Simulation summary

compound  space group  system  measured  method  result
ZnTe  F-43m  -  band gap 2.25 eV (sphalerite, at Γ)  DD-r2SCANH with spin-orbit coupling  computed band gap E_g 2.27 eV
ecandrewsite (TiZnO₃)  -  point defect Fᵢ  -  the study of a defect (r2SCAN, against HSE06's band edges)  defect formation energy at mid-gap under the most favorable growth conditions 2.36 eV; energy to form the interstitial from its elemental reservoir at a mid-gap Fermi level -0.44 eV
Fe₄MnSi₃  No. 38  point defect Brᵢ  -  r²SCAN  binding energy (BE) of one additional Br atom -4.65 eV; partial atomic volume of a single added Br atom 19.9 Å3; change in total magnetization of the cell upon insertion of one Br atom -2.27 μB
SrAs₂O₆  No. 193  -  -  HSE  computed E_g (direct) 5.83 eV